Computed values

crystal & case & functional & remark & theoretical mean energy of the second-lowest majority-spin V d level in the gap (above the valence band edge) [eV] & theoretical bottom of the second-lowest majority-spin V d level in the gap (above the valence band edge) [eV] & theoretical top of the second-lowest majority-spin V d level in the gap (above the valence band edge) [eV] & filling of the second-lowest majority-spin V d level in the gap [%] & share on V of the second-lowest majority-spin V d level in the gap [%] \\
\hline
4H-SiC (P63mc) with V on 2.78% of the Si sites (1.3×10²¹ cm⁻³) & periodic array of neutral dopants, site beside 4 C (quasi-cubic), at the undoped r2SCAN lattice, site symmetry m, no spin-orbit coupling & HSE06 on r2SCAN geometries & not checked against measurements; another form is close in energy, and other methods may prefer it & 2.90 & 2.75 & 3.03 & 0.0 & 73 \\